r²SCAN predicts that Ba$_2$PtAuIn$_4$ (Amm2) has a NN Pt–In separation of 2.78 angstrom, a NN Au–In separation of 2.82 angstrom, a NN Ba–Pt separation of 3.35 angstrom and a NN Ba–Au separation of 3.41 angstrom.
r²SCAN gives Ca$_4$PtO$_6$ (R$\bar{3}$c) a bulk elastic modulus of 120 GPa.
r²SCAN predicts that SrMg$_2$ZnGa (I4mm) has a bulk elastic modulus of 42 GPa.
r²SCAN gives ScTaSn (P4/nmm) a calculated electronic band gap E$_g$ with SOC included of 0.00 eV.
r²SCAN gives TcAl$_6$ (Cmcm) a volume-specific absorption cross-section σ$_{abs}$/V of a small sphere in H₂O (400–700 nm) of 7.3 μm²/μm³ and a volume-specific absorption cross-section σ$_{abs}$/V of a small sphere in H₂O (700–1350 nm) of 3.3 μm²/μm³.
r²SCAN predicts that SrFeAuP (P4/nmm) has a modulus of rigidity (G) of 34.1 GPa, a Young's modulus of elasticity of 88.0 GPa, a Poisson ratio (ν) of 0.29, a crystallographic density D$_x$ of 7.52 g/cm3, a bulk modulus of 69.4 GPa and a universal elastic anisotropy (A$_U$) of 0.84.
r²SCAN predicts that Ca2Ni3RuP4 (P-4m2) has a magnetic moment per atom of 0.0 μB per atom.
r2SCAN+rVV10 shifted to the HSE06 gap gives Rb2SrSn2S4 (C2/m) a refractive index n (λ → ∞) of 2.54, an optical permittivity ε$_{opt}$ of 6.47, a 589 nm refractive index of 3.01, a double refraction at long wavelengths of 0.533, a 589 nm birefringence of 1.884 and an E$_{onset}$ (direct absorption, α = 1/μm) of 1.51 eV.
r²SCAN gives Y$_4$Rh$_5$In (P4/mmm) a volume-specific absorption cross-section σ$_{abs}$/V of a small sphere in H₂O (400–700 nm) of 21 μm²/μm³ and a volume-specific absorption cross-section σ$_{abs}$/V of a small sphere in H₂O (700–1350 nm) of 6.9 μm²/μm³.
HSE06 gives Cs$_2$Ce$_2$PuSe$_6$ (C2/m) a calculated VBM–CBM gap of 1.2 eV.
r2SCAN+rVV10 predicts that CeHBrCl (P6$_3$mc) has an average Bader volume per Ce atom of 19.0 Å³, an average Bader volume per H atom of 8.0 Å³, an average Bader volume per Br atom of 35.1 Å³ and an average Bader volume per Cl atom of 30.5 Å³.
r2SCAN+rVV10 predicts that Cs$_2$(SH)Cl (P4/nmm) has a 5p-projected electron count per Cs site in the occupied bands of 6.0, a centroid of the occupied Cs 5p PDOS (E$_{VBM}$ = 0) of -7.30 eV, a 1s-projected electron count per H site in the occupied bands of 0.9, a centroid of the occupied H 1s PDOS (E$_{VBM}$ = 0) of -7.43 eV, a 3p-projected electron count per S site in the occupied bands of 5.0 and a centroid of the occupied S 3p PDOS (E$_{VBM}$ = 0) of -0.86 eV.